Within r2SCAN, Y<sub>3</sub>Ag<sub>2</sub>Al<sub>7</sub> (C2/m) is found to have a DOS within ~0.4 eV of E<sub>F</sub> of 0.338 states/eV per atom.
A (11-20)-oriented surface of La<sub>2</sub>RhAs<sub>2</sub> (P6<sub>3</sub>/mmc) (t<sub>film</sub> = 8.5 Å) was studied in SOGGA, where its work function φ equals 3.56 eV.
Fe<sub>Al</sub> (site 5 of 7) in WAl<sub>4</sub> (P1) (on 1 of 24 sublattice sites) was studied in r2SCAN, where its unit-cell parameter a equals 5.171 Å, its b-axis length equals 5.228 Å, its c equals 9.163 Å, its mean dopant–neighbour distance over the 13 closest atoms equals 2.849 Å and its per-atom volume change ΔV/V<sub>0</sub> equals -1.188 %.
Within PBEsol, F<sub>O</sub> (4-fold site) in La<sub>2</sub>ScPdO<sub>6</sub> (C2/m) (on 1 of 18 sublattice sites) is found to have a DOS within ~0.4 eV of E<sub>F</sub> of 0.245 states/eV per atom.
Within PBEsol, Cu<sub>Ir</sub> (4-fold site) in Mg<sub>2</sub>MnIr<sub>5</sub>B<sub>2</sub> (P4/mbm) (on 1 of 20 sublattice sites) (remark: not the ground state) is found to have a substitution energy E<sub>sub</sub> of 1.06 eV.
Ba3Cr2S6 (R-3c) was studied in r2SCAN+rVV10 (remark: not the ground state), where its largest local spin magnetic moment μ<sub>spin</sub> equals 2.970 μ_B.
Within PBEsol, neutral v<sub>Ti</sub> (site 2 of 2) in Ti<sub>4</sub>TaNb<sub>3</sub>C<sub>8</sub> (C2/m) (48-atom cell, chemical potentials of the pure elements) is found to have a formation enthalpy of 6.91 eV.
Within MACE-MPA-0+D3(BJ) (machine-learned potential), neutral v<sub>Se</sub> (site 2 of 3) in Hf<sub>4</sub>SnS<sub>7</sub>Se<sub>3</sub> (P3m1) (45-atom cell, chemical potentials of the pure elements) is found to have a formation enthalpy of 2.96 eV.
A (010)-oriented surface of Bi<sub>4</sub>SeTe<sub>5</sub> (C2/m) (t<sub>film</sub> = 4.3 Å) was studied in r2SCAN, where its VBM depth below vacuum equals 5.02 eV.
Within optPBE-vdW, CoPt<sub>2</sub>Al<sub>4</sub> (C2/m) is found to have a calculated bandgap of 0.00 eV.
Within PBEsol, a (110)-oriented surface of Rb<sub>2</sub>PdF<sub>3</sub>Cl (Amm2) (t<sub>film</sub> = 7.1 Å) is found to have an E<sub>vac</sub> − E<sub>CBM</sub> of 3.01 eV.
Cu<sub>Nb</sub> in L12 NbIr<sub>3</sub> (on 1 of 8 sublattice sites) was studied in r2SCAN+rVV10, where its substitution energy E<sub>sub</sub> equals 3.38 eV.
Neutral Ti<sub>Ru</sub> in Ti<sub>2</sub>RuZn (P4/mmm) (periodic cell with 32 atoms) was studied in PBEsol, where its DOS within ~0.4 eV of E<sub>F</sub> equals 0.723 states/eV per atom.
YRh<sub>4</sub>Ga<sub>2</sub>Al (R-3m) was studied in PBEsol, where its DOS within ~0.2 eV of E<sub>F</sub> equals 0.242 states/eV per atom, its VRH shear modulus G equals 63.42 GPa, its E<sub>VRH</sub> equals 169.0 GPa, its second-order elastic constant C<sub>11</sub> equals 280.9 GPa, its second-order elastic constant C<sub>12</sub> equals 139.8 GPa and its second-order elastic constant C<sub>13</sub> equals 129.1 GPa.
A sheet of Ni<sub>5</sub>SnSe<sub>2</sub> (I4/mmm) (layer count 1) was studied in LDA, where its work function φ equals 4.87 eV.
Within r2SCAN, a (001)-oriented surface of HfNbSn (I4/mmm) (t<sub>film</sub> = 7.6 Å) is found to have a DOS within ~0.2 eV of E<sub>F</sub> of 0.574 states/eV per atom.